A nanosheet of monoclinic ordered WSe₀.₅Te₁.₅ (No. 10) (4 layers thick) was studied in r²SCAN, where its theoretical band gap E_g equals 0.98 eV.
A (100)-oriented surface of tetragonal Pt₂NiZn intermetallic (No. 139) (7.8 Å thick layer) was studied in r²SCAN, where its theoretical band gap E_g equals 0.00 eV.
Within HSE, the (100) surface of CaMgCu (Pbcm) (5.7 Å film) is found to have a theoretical band gap E_g of 0.00 eV.
monoclinic rubidium aluminum sulfide RbAlS₂ (No. 15) was studied in PBEsol+D3, where its theoretical band gap E_g equals 3.42 eV.
Within HSE, monoclinic Tl₂HfCl₄I₂ (No. 12) is found to have a theoretical band gap E_g of 3.62 eV.
A (110)-oriented surface of monoclinic Ca₂ZnGa₆ intermetallic (No. 12) (5.0 Å thick layer) was studied in HSE, where its theoretical band gap E_g equals 0.00 eV.
monoclinic In₄AlP₂Sb₃ (No. 5) was studied in HSE12s+SOC, where its theoretical band gap E_g equals 0.83 eV.
Within HSE, a (001)-oriented surface of monoclinic Ti₅MnIr₆ intermetallic (No. 10) (13.2 Å thick layer) (remark: not the ground state) is found to have a theoretical band gap E_g of 0.00 eV.